Computed values

IrMg₃Y₄ (space group P4/mmm, No. 123)
functional: DFT-r2SCAN
absorption of a small sphere in water (400 to 700 nm): 21 μm²/μm³
absorption of a small sphere in water (700 to 1350 nm): 7.5 μm²/μm³